Computed values

We ran r2SCAN+rVV10 on CdAsS3 (C2/m, #12) and found that its modulus of elasticity in shear is 17 GPa and its Young's modulus is 42 GPa.

We ran r2SCAN+rVV10 on Sc5SbTe5 (C2/m, #12) and found that its modulus of elasticity in shear is 38 GPa and its Young's modulus is 94 GPa.

When Ti2V2C3 (C2/m, #12) is calculated with PBEsol, the modulus of elasticity in shear is 156 GPa and the Young's modulus is 377 GPa.

We ran r2SCAN on HfIrGa (Pnma, #62) and found that its modulus of elasticity in shear is 31 GPa and its Young's modulus is 87 GPa.

We ran r2SCAN+U on Cs2MnF6 (Fm-3m, #225) and found that its modulus of elasticity in shear is 7 GPa and its Young's modulus is 19 GPa.

We ran r2SCAN on Ca3V2O7 (Cmc21, #36) and found that its modulus of elasticity in shear is 80 GPa and its Young's modulus is 205 GPa.

We ran r2SCAN+rVV10 on Ag8MnSb7S8 (P1) and found that its modulus of elasticity in shear is 12 GPa and its Young's modulus is 34 GPa.

When Sc3Sn (P63/mmc, #194) is calculated with r2SCAN, the modulus of elasticity in shear is 42 GPa and the Young's modulus is 105 GPa.

When In7Te10 (R32, #155) is calculated with r2SCAN+rVV10, the modulus of elasticity in shear is 12 GPa and the Young's modulus is 30 GPa.

We ran r2SCAN on Pb2Zr3S8 (C2/m, #12) and found that its modulus of elasticity in shear is 20 GPa and its Young's modulus is 52 GPa.

We ran r2SCAN+rVV10 on LaCuSb2 (P4/nmm) and found that its modulus of elasticity in shear is 31 GPa and its Young's modulus is 82 GPa.

When BeAl2SiN4 (I-42m, #121) is calculated with r2SCAN, the modulus of elasticity in shear is 149 GPa and the Young's modulus is 365 GPa.

When Y5Se2S5 (C2/m, #12) is calculated with r2SCAN+rVV10, the modulus of elasticity in shear is 38 GPa and the Young's modulus is 99 GPa.

We ran r2SCAN on Mo15Se19 (P63/m, #176) and found that its modulus of elasticity in shear is 18 GPa and its Young's modulus is 47 GPa.

When LiAcS2 (P21/c) is calculated with r2SCAN+rVV10, the modulus of elasticity in shear is 30 GPa and the Young's modulus is 77 GPa.

We ran r2SCAN+rVV10 on OF2 (Aea2, #41) and found that its modulus of elasticity in shear is 4 GPa and its Young's modulus is 10 GPa.